Computed values

## hydrogen interstitial (H_i) in a-In-Sn-Zn-O with In:Sn:Zn = 4:1:1, N = 150 atoms, sample 3
HSE06 + transition-state theory with r2SCAN prefactors results
remark: a learned potential made the glass; the activation energy is too high, to judge by measurements on In-Ga-Zn oxides
log D (base 10, D in cm²/s) for the +1 charge state at 100 °C: -17.6
log D (base 10, D in cm²/s) for the +1 charge state at 200 °C: -14.0
log D (base 10, D in cm²/s) for the +1 charge state at 300 °C: -11.7
log D (base 10, D in cm²/s) for the +1 charge state at 400 °C: -10.1

## hydrogen interstitial (H_i) in a-In-Ga-Zn-O with In:Ga:Zn = 3:1:1, N = 168 atoms, sample 6
DD-PBE0 + transition-state theory with r2SCAN prefactors results
remark: a learned potential made the glass; the activation energy is too high, to judge by measurements
log D (base 10, D in cm²/s) for the +1 charge state at 100 °C: -20.0
log D (base 10, D in cm²/s) for the +1 charge state at 200 °C: -16.3
log D (base 10, D in cm²/s) for the +1 charge state at 300 °C: -13.9
log D (base 10, D in cm²/s) for the +1 charge state at 400 °C: -12.1